formula; space group; theory; colour parameter L*; a*; CIE b*; CIELAB chroma C*
BaCa4Si3; P4/mmm; r2SCAN; 69; 0.00; -6; 6
Sc2CSe; P63/mmc; r2SCAN; 71; -5; 6; 8
Rh6PtGa; C2/m; r2SCAN; 90; 1; 3; 3
Nb-Rh-Zn compound Nb2Rh3Zn; P4/mmm; r2SCAN; 82; -1; 4; 4
Ca-Mg-In compound CaMg6In4; P-6m2; r2SCAN; 88; -2; -3; 3
Ta-Nb-Al compound Ta2Nb3Al; Cmmm; r2SCAN; 82; -1; 10; 10
Cs2Pd2ThTe4 (cesium palladium thorium telluride); C2/m; r²SCAN+rVV10; 62; -3; -3; 4
Sc4Rh3Pd; R-3m; r2SCAN; 73; 7; 22; 23
La2PbSb; Cmcm; r²SCAN+rVV10; 70; 3; -2; 4
Sc2SnP; R-3m; r2SCAN; 73; 1; 0.00; 1
Sr4Bi2N; I4/mmm; r²SCAN+rVV10; 53; -2; -13; 13
Sr-Ni-Cu-Ga compound SrNiCuGa; R3m; r2SCAN; 77; 2; 3; 3
SrCu6Sb2 (strontium copper antimonide); P4/mmm; r2SCAN; 76; 0.00; 10; 10
TiMo2Te6 (titanium molybdenum telluride); C2/m; r²SCAN+rVV10; 69; -1; -4; 4
Sr-Au-Al compound SrAu2Al; Pnma; r2SCAN; 80; 3; 1; 3
Ni-Pd-Cu compound NiPdCu4; P4/mmm; r2SCAN; 84; 0.00; 4; 4